Calculated properties

Crystal & Space group & Case & Theory & Result \\
\hline
Tl3NbS2Se2 & Fmm2 & -3.6% biaxial strain in the (001) plane, other dimensions held & HSE06@PBE & calculated band gap 1.83 eV \\
AuCuGe$_2$ & Pmn2$_1$ & - & PET-OMat-S (machine-learned potential) & energy of formation 0.07 eV/atom \\
V$_2$Nb$_2$CN$_3$ & Imm2 & -3% uniaxial strain parallel to [001] & PET-MAD-S 1.6 (machine-learned potential) & energy relative to the unstrained cell 15.24 meV/atom; uniaxial stress, positive in tension -16.21 GPa \\
Pt$_2$HfSSe$_5$ & - & atomically thin sheet, +1% uniaxial strain along the shortest lattice vector & HSE06@PBE & calculated band gap 1.40 eV \\